DFT results

| crystal | space group | functional | calculated bandgap [eV] |
|---|---|---|---|
| Sr₂NiO₄ | Cmce, #64 | r2SCAN | 0.00 |
| SrCaBN₂H | Pnma, #62 | DD-r2SCANH with spin-orbit coupling | 4.78 |
| Li₅₉RhNb₁₂O₆₀ | P2/m, #10 | HSE06 | 2.94 |
| AlCrO3 | R3c | HSE06 | 4.77 |